Simulation summary

PBEsol run on amorphous LuSi, melt-quenched (remark: a learned potential made the glass) finished: d_min(Lu–Lu) = 3.04 angstrom, minimum Lu–Si interatomic distance = 2.57 angstrom, d_min(Si–Si) = 2.22 angstrom